Simulation summary

Crystal; Theory; Remark; Result
vacancy of P beside a vacancy of P in the same plane in free-standing monolayer phosphorene; rev-vdW-DF2; -; q at EF = E_VBM + Eg/2 0.00 e
Ti_S defect in a free-standing 2H-MoS2 monolayer; rev-vdW-DF2; -; q at EF = E_VBM + Eg/2 0.00 e
adsorbed antimony atom on a freestanding β-Sb monolayer; hybrid DFT (HSE06); -; "q at EF = E_VBM + Eg/2 0.00 e; highest thermodynamically stable charge state 0.00 e; lower limit of the stable charge-state range -1 e"
vacancy of S beside a vacancy of S in the same plane in free-standing monolayer MoSSe (Janus 2H); hybrid DFT (HSE06); a charge is only barely stable; "q at EF = E_VBM + Eg/2 0.00 e; highest thermodynamically stable charge state 1 e; lower limit of the stable charge-state range -1 e"
C adatom on free-standing monolayer 2H-WSe2; r²SCAN+rVV10; -; q at EF = E_VBM + Eg/2 0.00 e
single V atom substituted for W in free-standing monolayer 2H-WS2; dielectric-dependent range-separated hybrid r²SCAN; -; "q at EF = E_VBM + Eg/2 -1 e; highest thermodynamically stable charge state 1 e; lower limit of the stable charge-state range -1 e"
vanadium substitutional V_Hf in free-standing ML 1T-HfS2; r²SCAN+rVV10; -; q at EF = E_VBM + Eg/2 -1 e
Bi_Te defect in a free-standing 2H-MoTe2 monolayer; rev-vdW-DF2; -; q at EF = E_VBM + Eg/2 -1 e
Ti adatom on free-standing monolayer 2H-MoSe2; dielectric-dependent range-separated hybrid r²SCAN; -; "q at EF = E_VBM + Eg/2 0.00 e; highest thermodynamically stable charge state 2 e; lower limit of the stable charge-state range 0.00 e"
F_Se in free-standing monolayer penta-PdSe2; dielectric-dependent range-separated hybrid r²SCAN; a charge is only barely stable; "q at EF = E_VBM + Eg/2 0.00 e; highest thermodynamically stable charge state 1 e; lower limit of the stable charge-state range -1 e"
N-site As substitutional in a freestanding hexagonal BN sheet; dielectric-dependent range-separated hybrid r²SCAN; -; "q at EF = E_VBM + Eg/2 0.00 e; highest thermodynamically stable charge state 1 e; lower limit of the stable charge-state range -1 e"
a vacancy of S beside a vacancy of S across the layer in free-standing monolayer 1T-SnS2; rev-vdW-DF2; -; q at EF = E_VBM + Eg/2 0.00 e
Os on Pt's site in free-standing monolayer 1T-PtSe2; rev-vdW-DF2; -; q at EF = E_VBM + Eg/2 0.00 e
O-substitutional Cl in freestanding ML SnO; hybrid DFT (HSE06); -; "q at EF = E_VBM + Eg/2 1 e; highest thermodynamically stable charge state 1 e; lower limit of the stable charge-state range -1 e"
freestanding single layer of puckered SnS missing two neighboring sulfur atoms from one plane; hybrid DFT (HSE06); "a further charge may be stable; a charge is only barely stable"; "q at EF = E_VBM + Eg/2 0.00 e; highest thermodynamically stable charge state 2 e; lower limit of the stable charge-state range -2 e"
Se-substitutional C in freestanding ML GaSe; hybrid DFT (HSE06); a charge is only barely stable; "q at EF = E_VBM + Eg/2 0.00 e; highest thermodynamically stable charge state 1 e; lower limit of the stable charge-state range -1 e"